rev-vdW-DF2 run on OH-terminated α-cristobalite SiO₂(101) with 4.9 single Si-OH groups per nm², band of the antisymmetric C-H stretch of CH2 bonded to two C (one mode per cell) at the reacting site before the step O-Ru(EtCp)* + N2H4 → O-Ru(NHNH2)* + EtCpH (earlier: Ru(EtCp)(dmpd) binds at O-H and loses dmpd as Hdmpd; dmpd = 2,4-dimethylpentadienyl), 1.6 nm² cell (remark: such values missed their lab check in r2SCAN+rVV10) finished: harmonic vibrational wavenumber ν̃ = 2951 1/cm